DFT results

reaction Ru(Cp)* + O* → Ru* + cyclo[CH(O)CHCHCHCH]* on Ru(10-11) by harmonic transition-state theory on optB88-vdW//rev-vdW-DF2 (remark: the same calculation in rev-vdW-DF2 missed its lab check on barriers; the path may rise further; a lower path, on which other bonds change too, may exist; only an estimate, as no saddle converged) => log10 k_fwd (s⁻¹ per site, unit coverages) at 200 °C -15.4, log10 k_fwd (s⁻¹ per site, unit coverages) at 300 °C -10.7, log10 k_fwd (s⁻¹ per site, unit coverages) at 400 °C -7.4, common logarithm of the rate constant of the back reaction in s⁻¹ per site, at 300 °C and unit coverages 0.5
loss of one H atom from adsorbed AlHCl to the Rh(111) surface, leaving AlCl* and H* by harmonic transition-state theory on RPBE//rev-vdW-DF2 (remark: a bond is so stretched that an adsorbate may be little more than its pieces) => log10 of the forward rate coefficient in s⁻¹ at 200 °C 13.0, log10 of the forward rate coefficient in s⁻¹ at 300 °C 13.1, log10 of the forward rate coefficient in s⁻¹ at 400 °C 13.1
loss of one Cl atom from adsorbed SiCl3CH3 to the Mo(110) surface, leaving SiCl2CH3* and Cl* by harmonic transition-state theory on r²SCAN+rVV10//rev-vdW-DF2 (remark: the same calculation in rev-vdW-DF2 missed its lab check on barriers; the saddle is mainly another motion than the bond's breaking) => log10 of the forward rate coefficient in s⁻¹ at 200 °C 10.1, log10 of the forward rate coefficient in s⁻¹ at 300 °C 10.4, log10 of the forward rate coefficient in s⁻¹ at 400 °C 10.7, common logarithm of the rate constant of the back reaction in s⁻¹ per site, at 300 °C and unit coverages -12.8, common logarithm of the reaction probability per molecule striking the surface from the gas at 300 °C -0.1
the reaction N2H4* → 2 NH2* on Ir(111) precovered with 1.2 (MeCp) per nm², 1.61 nm² cell by harmonic transition-state theory on rev-vdW-DF2 (remark: this method missed its lab check on clean surfaces' barriers) => log10 of the forward rate coefficient in s⁻¹ at 200 °C 9.7, log10 of the forward rate coefficient in s⁻¹ at 300 °C 10.1, log10 of the forward rate coefficient in s⁻¹ at 400 °C 10.4, common logarithm of the rate constant of the back reaction in s⁻¹ per site, at 300 °C and unit coverages 1.3